Computed values

Within ωB97X-D3(BJ), gaseous ZrCl2(NMe2) (name: dichloro(dimethylamido)zirconium) is found to have a central atom–ligand distance d(Zr–Cl) of 2.362 Å, a Zr–N interatomic distance of 1.989 Å, a Cl–Zr–Cl angle of 127 degrees, a smallest chlorine–zirconium–nitrogen angle of 116 degrees and a maximum Cl-Zr-N angle of 117 degrees. the bimolecular gas-phase insertion step SiF$_{2}$ + ZrCl$_{4}$ → Zr(SiClF$_{2}$)Cl$_{3}$ was studied in ωB97X-D3(BJ), where its Zr–Cl interatomic distance for the bond that reacts in the first reactant equals 2.31 Å, its MBO of the reacting Zr–Cl bond in reactant 1 equals 1.12 and its Hirshfeld atomic charge on zirconium in reactant 1 equals 0.63 e.